Simulation summary

1. Mg3Cd3S3Te2Se (P31m), (10-10) facet, 19.5 Å film: SevenNet-l3i5 (machine-learned potential) surface energy 0.26 J/m²
2. In4GaPAs4 (Imm2), (010) facet, 6.3 Å film: DFT (PBE) (remark: doubtful: it includes the strain energy of another functional's geometry) surface energy 0.52 J/m²
3. MnP-type NiSi (Pnma), (001) surface, 11.0 Å film: vdW-DF-cx (remark: doubtful: it includes the strain energy of another functional's geometry) surface energy 2.29 J/m²
4. TiTaSi2 (Immm), (100) facet, 8.9 Å film: r2SCAN meta-GGA (remark: doubtful: it includes the strain energy of another functional's geometry) surface energy 2.13 J/m²
5. Hf (P6/mmm), (0001) surface, 16.2 Å film: DFT (PBE) (remark: doubtful: it includes the strain energy of another functional's geometry) surface energy 1.65 J/m²
6. Nb2AsP (Cm), (010) surface, 8.5 Å film: DFT-LDA (remark: doubtful: it includes the strain energy of another functional's geometry) surface energy 2.87 J/m²
7. Nb2Se3 (P21/m), (010) facet, 3.4 Å film: r2SCAN meta-GGA (remark: doubtful: it includes the strain energy of another functional's geometry) surface energy 0.65 J/m²
8. PbGe (F-43m), (110) facet, 9.1 Å film: r2SCAN meta-GGA (remark: doubtful: it includes the strain energy of another functional's geometry) surface energy 0.60 J/m²
9. ordered Mg0.5Cd0.5S (P3m1), (11-20) facet, 4.1 Å film: DFT (PBE) surface energy 0.36 J/m²
10. ordered Mg0.5Zn0.5O (P3m1), (11-20) facet, 6.6 Å film: PW91 surface energy 1.26 J/m²
11. L12 Pt3Fe (Pm-3m), (111) surface, 6.7 Å film: MEAM (force field) (remark: not the ground state) surface energy 2.11 J/m²
12. TiNiSi4 (R-3m), (11-20) facet, 5.5 Å film: DFT (PBEsol) surface energy 1.71 J/m²
13. ordered WSi1.5Ge0.5 (Amm2), (010) facet, 6.9 Å film: SevenNet-0 (machine-learned potential) surface energy 1.16 J/m²
14. rock salt hafnium carbide, (110) facet, 11.3 Å film: PET-MAD-S 1.6 (machine-learned potential) surface energy 3.78 J/m² [experimental value: HfC (phase not stated): mean surface energy = 1.825 J/m² (1773 K, multiphase equilibrium)]
15. alpha-tin monosulfide, (010) facet, 8.0 Å film: optB88-vdW surface energy 0.55 J/m²
16. Ni3Al4 (C2/m), (110) facet, 10.8 Å film: rev-vdW-DF2 (remark: doubtful: it includes the strain energy of another functional's geometry) surface energy 1.73 J/m²